Computed values

formula & case & functional & ΔE$_{mix}$ vs. isostructural 2D SnGeS$_{2}$Se$_{2}$ and 2D SnGeS$_{2}$Te$_{2}$ [meV per atom] \\
\hline
Sn$_{2}$Ge$_{2}$S$_{4}$Te$_{3}$Se & 2D slab & PET-MAD-S 1.6 (machine-learned potential) & 4.687 \\